HSE06 hybrid DFT run on nickel aluminate (NiAl2O4) (space group I4_1/amd), Ag_{Al} defect, substituted fraction x = 1/8 finished: net spin moment of the cell = 10 μB, largest spin moment on one atom = 1.743 μB
r²SCAN+D3(BJ) run on AlGaInSb3 (space group P3m1), Si_{Al} defect (site 2 of 2), 25% Si doping (remark: doubtful) finished: net spin moment of the cell = 0.120 μB, largest spin moment on one atom = 0.046 μB
HISS run on MnI4 (space group P-1), Mn_{i}^0 defect, 30 atoms/cell finished: net spin moment of the cell = 25 μB, largest spin moment on one atom = 4.585 μB
r2SCAN meta-GGA run on SnS2 (space group Fd-3m), Mg substituting for Sn, 6.25% Mg finished: net spin moment of the cell = 2 μB, largest spin moment on one atom = 0.308 μB
HSE06 hybrid DFT run on SnAuLaCa (space group F-43m), Sb_{Sn} defect, substituted fraction x = 1/8 (remark: doubtful) finished: net spin moment of the cell = 1 μB
DFT (PBEsol) run on AuRbCsP (space group Amm2), Ge_{P} defect (6-fold site), substituted fraction x = 1/8 finished: net spin moment of the cell = 1 μB, largest spin moment on one atom = 0.211 μB
optB88-vdW run on Al2Bi2SrO7 (space group R32), Pb_{Bi} defect, substituted fraction x = 1/8 finished: net spin moment of the cell = 1 μB, largest spin moment on one atom = 0.295 μB
r²SCAN+D3(BJ)-ATM run on BaZrAs2O8 (space group C2/m), Y substituting for Ba, 1 in 4 (remark: doubtful: the moment doesn't fit the electron count, so bands are partly filled on this k-mesh) finished: net spin moment of the cell = 0.613 μB, largest spin moment on one atom = 0.059 μB
TASK run on zinc orthotitanate (Zn2TiO4) (space group P4_322), P_{Zn} defect (4-fold site), substituted fraction x = 1/8 finished: net spin moment of the cell = 1 μB, largest spin moment on one atom = 0.442 μB
r²SCAN+D3(BJ)-ATM run on kesterite-type CZTSe, W_{Sn} defect, substituted fraction x = 1/5 finished: net spin moment of the cell = 2 μB, largest spin moment on one atom = 1.242 μB
AM05 run on MnSr3N3 (space group Cmcm), Pt_{Mn} defect, substituted fraction x = 1/4 finished: net spin moment of the cell = 1 μB, largest spin moment on one atom = 1.193 μB
r2SCAN meta-GGA run on Sn4Ca3SrO12 (space group Pm), Al_{Sn} defect (site 2 of 2), substituted fraction x = 1/8 finished: net spin moment of the cell = 1 μB, largest spin moment on one atom = 0.406 μB
r²SCAN+D3(BJ) run on TiAg4Se4 (space group I-42m), vanadium on the Ti site, substituted fraction x = 1/4 finished: net spin moment of the cell = 1 μB, largest spin moment on one atom = 1.161 μB
HSE06 hybrid DFT run on Ca2CoNiN2 (space group P42/mnm), C substituting for N, 1 in 8 (remark: doubtful) finished: net spin moment of the cell = 3 μB, largest spin moment on one atom = 1.728 μB
r2SCAN meta-GGA run on YBiO2F2 (space group P-4m2), neutral F vacancy, 24-atom cell finished: net spin moment of the cell = 1 μB, largest spin moment on one atom = 0.139 μB
r²SCAN+rVV10 run on zinc silicate-II, Mo_{Si} defect, substituted fraction x = 1/6 finished: net spin moment of the cell = 2 μB, largest spin moment on one atom = 1.121 μB